Simulation summary

Within PBEsol, AgLaSe2 (space group P2_12_12_1) is found to have a hole mass (harmonic mean over directions) of 0.782 m_e. O2SeSrW (space group P4/mmm) was studied in LDA, where its calculated band gap equals 0.00 eV. ScGe2SbS5 (space group P3m1) was studied in rVV10, where its density equals 3.924 g/cm³, its mean distance to the nearest neighbour equals 2.659 Å, its lattice constant a equals 3.864 Å, its lattice constant c equals 15.46 Å and its mean distance from the S site to its first shell of neighbours equals 2.710 Å. Within PBEsol, GeHfO7Y2 (space group Cm) (uniaxial [010] strain of +1.6%, laterally clamped) (remark: without LO-TO splitting) is found to have a highest zone-center phonon frequency of 883 cm-1. Within PBEsol, B2Hg2O5 (space group P-1) (remark: doubtful: it relaxed to a cell whose proportions differ from the given one's by over 8%) is found to have a formation energy of -1.49 eV/atom. Within LDA, a sheet of GaInSe2 is found to have a calculated smallest direct gap of 1.679 eV. Within MACE-MPA-0 (machine-learned potential), InScO2 (space group P63/mmc) is found to have a formation energy of -2.59 eV/atom. Within PBE, AlGaInP3 (space group P3m1) is found to have a hole mass (harmonic mean over directions) of 0.248 m_e.